Calculated properties

When a dilute Mo solute in D024 TiPd3 (P63/mmc) is calculated with r2SCAN meta-GGA (remark: it replaces Ti; with a chemical potential of -2.16 eV for the replaced atom), the solution energy referenced to the solute's elemental chemical potential is 0.76 eV.

We ran r2SCAN meta-GGA on a single nickel impurity atom in ScAg₂Al (Fm3̄m) (remark: it replaces Ag; with a chemical potential of -0.07 eV for the replaced atom) and found that its solution energy referenced to the solute's elemental chemical potential is -0.30 eV.

When a single ruthenium impurity atom in cubic TaC is calculated with r2SCAN meta-GGA (remark: it replaces Ta; with a chemical potential of -1.38 eV for the replaced atom), the solution energy referenced to the solute's elemental chemical potential is 1.89 eV.

We ran r2SCAN+rVV10 on a single arsenic impurity atom in 2H graphite (C) (remark: it replaces C) and found that its solution energy referenced to the solute's elemental chemical potential is 5.44 eV, its ΔH_sol at saturation is 5.44 eV and its solute relaxation volume is 9.4 Å³ per solute atom.

When a single zirconium impurity atom in Ca₂Zn₁₅Ga₂ (R3̄m) is calculated with r2SCAN meta-GGA (remark: it replaces Ca; with a chemical potential of -1.33 eV for the replaced atom), the solution energy referenced to the solute's elemental chemical potential is -1.01 eV.

We ran r2SCAN meta-GGA on a single silicon impurity atom in famatinite-type Cu₃SbSe₄ (remark: it replaces Sb; with a chemical potential of -0.5 eV for the replaced atom) and found that its solution energy referenced to the solute's elemental chemical potential is -1.51 eV.

When a dilute Sb solute in Ti2In5 (P4/mbm) is calculated with r2SCAN meta-GGA (remark: it replaces In; with a chemical potential of -0.24 eV for the replaced atom), the solution energy referenced to the solute's elemental chemical potential is -0.22 eV.

We ran r2SCAN meta-GGA on a single iron impurity atom in Ru₄Al₃B₂ (P4/mmm) (remark: it replaces Al; with a chemical potential of -1.45 eV for the replaced atom) and found that its solution energy referenced to the solute's elemental chemical potential is -0.12 eV.

We ran r2SCAN meta-GGA on a single copper impurity atom in Mg₅Pd₂ (P6₃/mmc) (remark: it replaces Pd; with a chemical potential of -1.46 eV for the replaced atom) and found that its solution energy referenced to the solute's elemental chemical potential is -0.11 eV.

We ran r2SCAN meta-GGA on a single silicon impurity atom in SrPdSn₃ (I4mm) (remark: it replaces Sn; with a chemical potential of -0.09 eV for the replaced atom) and found that its solution energy referenced to the solute's elemental chemical potential is 0.21 eV.

We ran r2SCAN meta-GGA on a dilute Sn solute in D019 Co3Pt (P63/mmc) (remark: it replaces Pt; with a chemical potential of -0.47 eV for the replaced atom) and found that its solution energy referenced to the solute's elemental chemical potential is 0.71 eV.

When dilute silicon-site boron (B_Si) in δ-Ni₂Si is calculated with r2SCAN meta-GGA (remark: with a chemical potential of -1.27 eV for the replaced atom), the solution energy referenced to the solute's elemental chemical potential is 0.00 eV.

When a single silicon impurity atom in Ti₇TaN₈ (Fm3̄m) is calculated with r2SCAN meta-GGA (remark: it replaces Ta; with a chemical potential of -1.56 eV for the replaced atom), the solution energy referenced to the solute's elemental chemical potential is 0.64 eV.

When a single silicon impurity atom in Mn (I4̄3m) is calculated with r2SCAN meta-GGA (remark: it replaces Mn), the solution energy referenced to the solute's elemental chemical potential is -1.01 eV and the solute relaxation volume is -4.6 Å³ per solute atom.

When a dilute Mn solute in C40 TaSi2 (P6222) is calculated with r2SCAN meta-GGA (remark: it replaces Ta; with a chemical potential of -1.38 eV for the replaced atom), the solution energy referenced to the solute's elemental chemical potential is 0.21 eV.

When a single chromium impurity atom in MnP-type NiGe is calculated with r2SCAN meta-GGA (remark: it replaces Ni; with a chemical potential of -0.53 eV for the replaced atom), the solution energy referenced to the solute's elemental chemical potential is 0.51 eV.

When a single gold impurity atom in Heusler Co₂MnSi (Fm3̄m) is calculated with r2SCAN meta-GGA (remark: it replaces Co; with a chemical potential of -0.57 eV for the replaced atom), the solution energy referenced to the solute's elemental chemical potential is 1.10 eV.

We ran r2SCAN meta-GGA on a dilute Au solute in TiTaC2 (P4/mmm) (remark: it replaces C; with a chemical potential of -0.82 eV for the replaced atom) and found that its solution energy referenced to the solute's elemental chemical potential is 3.60 eV.

We ran r2SCAN meta-GGA on dilute nitrogen-site oxygen (O_N) in HfTi₇N₈ (Fm3̄m) (remark: with a chemical potential of -2.92 eV for the replaced atom) and found that its solution energy referenced to the solute's elemental chemical potential is -4.68 eV.

When a single strontium impurity atom in hexagonal MoP is calculated with r2SCAN meta-GGA (remark: it replaces Mo; with a chemical potential of -1.16 eV for the replaced atom), the solution energy referenced to the solute's elemental chemical potential is 2.39 eV.

We ran r2SCAN meta-GGA on a dilute Si solute in Ni4B3 (C2/c) (remark: it replaces B; with a chemical potential of -0.23 eV for the replaced atom) and found that its solution energy referenced to the solute's elemental chemical potential is -0.15 eV.

When a dilute Cu solute in YNi12B6 (R-3m) is calculated with r2SCAN meta-GGA (remark: it replaces Ni; with a chemical potential of -0.29 eV for the replaced atom), the solution energy referenced to the solute's elemental chemical potential is 0.24 eV.

We ran r2SCAN meta-GGA on a single tungsten impurity atom in Pd (remark: it replaces Pd) and found that its solution energy referenced to the solute's elemental chemical potential is -0.96 eV, its ΔH_sol at saturation is 0.00 eV, its solute relaxation volume is -1.5 Å³ per solute atom and its impurity moment μ_imp is -0.1 Bohr magnetons.

We ran r2SCAN meta-GGA on a dilute Ru solute in Tm6Cu16Al7 (Fm-3m) (remark: it replaces Cu; with a chemical potential of -0.22 eV for the replaced atom) and found that its solution energy referenced to the solute's elemental chemical potential is -0.35 eV.